Formula	Symmetry	Theory	Mean free path of electrons at 300 K in r2SCAN [nm]
V$_4$AlGeC$_2$	P-6m2	phonons alone in r2SCAN, at 300 K	8.3
TcIrSi$_2$	Fm-3m	phonons alone in r2SCAN, at 300 K	35.5
PdAlO$_2$	R-3m	phonons alone in r2SCAN, at 300 K	55.9
PtCu$_2$Zn	P4/mmm	phonons alone in r2SCAN, at 300 K	29.7
Mg3Rh2Hg	P4/mmm	phonons alone in r2SCAN, at 300 K	22.1
Pd$_3$Hg$_2$	I4/mmm	phonons alone in r2SCAN, at 300 K	36.7
Th$_3$Be$_2$Ge$_3$H	P-62m	phonons alone in r2SCAN, at 300 K	5.3
Li$_3$Ni$_2$Si$_2$	R-3m	phonons alone in r2SCAN, at 300 K	14.7
CaY$_2$SbPo$_2$	P-3m1	phonons alone in r2SCAN, at 300 K	11.1
Hf$_2$S (dihafnium sulfide)	P6$_3$/mmc	phonons alone in r2SCAN, at 300 K	6.0
ThSb$_2$ (thorium diantimonide)	I4/mmm	phonons alone in r2SCAN, at 300 K	10.5
Sc$_3$TcAg$_2$	P4/mmm	phonons alone in r2SCAN, at 300 K	5.6
PtAu	P4/mmm	phonons alone in r2SCAN, at 300 K	18.5
LiPt$_2$Cu	P2/m	phonons alone in r2SCAN, at 300 K	22.3
Ni$_3$TlIn$_2$	P6/mmm	phonons alone in r2SCAN, at 300 K	15.6
ordered Ba$_{0.25}$Ca$_{0.75}$Hg	P4/mmm	phonons alone in r2SCAN, at 300 K	7.2
LaBi$_3$	Pm-3m	phonons alone in r2SCAN, at 300 K	3.8
Ba$_2$GeC$_3$H$_2$	R-3m	phonons alone in r2SCAN, at 300 K	14.3
NiCd$_4$	Im-3m	phonons alone in r2SCAN, at 300 K	16.4
MoP (molybdenum monophosphide)	P-6m2	phonons alone in r2SCAN, at 300 K	10.7
CoNiSiP	Pmc21	phonons alone in r2SCAN, at 300 K	8.5
LaCoSi$_3$	I4mm	phonons alone in r2SCAN, at 300 K	7.1
NiAl5	I4/mcm	phonons alone in r2SCAN, at 300 K	14.3
WP2	Cmc21	phonons alone in r2SCAN, at 300 K	16.8